Computed values

non-crystalline InGaZnO4 formed by cooling at 270 kelvin per picosecond, O atom (bonded to 1 In, 1 Ga and 1 Zn; 2.41 Å from the defect) at an O vacancy (charge +2; the missing O was bonded to 1 In, 1 Ga and 1 Zn; nearest metals In at 2.6 Å, Zn at 2.7 Å, Zn at 2.8 Å, Ga at 2.9 Å and In at 3.1 Å)
functional: HSE06 on r2SCAN geometries
remark: such values missed their lab check; a learned potential made the glass; includes a lasting rearrangement of the glass
nuclear quadrupole coupling constant C_Q of ¹⁷O: 5.39 MHz